Task: estimate the DD-r2SCAN result for the Fe_Si defect in silicon (in its lowest form at each charge).
Answer: principal value of the isotropic elastic dipole tensor, P, for q = -1 and EF = E_VBM (positive = expansive) 1.5 eV